{"formula": "tetragonal Cs2AgPCl6", "sg": "P4/mmm, #123", "case": "under 6 GPa", "xc": "DFT (LDA)", "calculated bandgap energy [eV]": 0.00}
{"formula": "tetragonal Zr3Nb3C2N4", "sg": "P4mm, #99", "case": "(001)-plane biaxial strain: -1.5%", "xc": "PET-MAD-S 1.6 (machine-learned potential)", "strain energy Es [meV per atom]": 9.279, "⟨σ∥⟩ (tension positive) [GPa]": -8.775}
{"formula": "tetragonal EuIn2Si2", "sg": "P4mm, #99", "case": "+2.4% axial strain in the [001] direction", "xc": "DFT-PBEsol", "lattice parameter along the a axis [Å]": 4.359, "c [Å]": 7.290, "mass density [g/cm3]": 5.248, "nearest-neighbor distance averaged over all atoms [Å]": 2.810, "shortest Si nearest-neighbour distance [Å]": 2.692, "longest Si bond length in the first coordination shell [Å]": 3.167}
{"formula": "orthorhombic CaMgAsCl", "sg": "Pmm2, #25", "xc": "DFT (LDA)", "remark": "without LO-TO splitting", "top zone-centre optical mode [cm⁻¹]": 340}